Simulation summary

At the r2SCAN+rVV10 level, the potassium yttrium uranium sulfide K4Y3US8 in R-3m, No. 166 shows a distance to the next valence band of its spin of 0.00 eV. At the r2SCAN+rVV10 level, HgC2NH8Br3 in P2_1/m, No. 11 shows an energy of formation of -0.40 eV/atom. According to r2SCAN+U, the barium yttrium iron oxide Ba4YFe3O12 in P-1, No. 2 has an electrons per atom (filled shells, Ba 5p) of 5.9, a band centre from the valence band top (filled shells, Ba 5p) of -11.36 eV, an electrons per atom (filled shells, Y 4d) of 1.4, a band centre from the valence band top (filled shells, Y 4d) of -3.18 eV, an electrons per atom (filled shells, Fe 3d) of 5.7 and a band centre from the valence band top (filled shells, Fe 3d) of -5.75 eV. At the r2SCAN+rVV10 level, the cesium barium thallium antimonide Cs2BaTlSb2 in Pmc2_1, No. 26 shows a states at the Fermi level of 0.21 per eV per atom.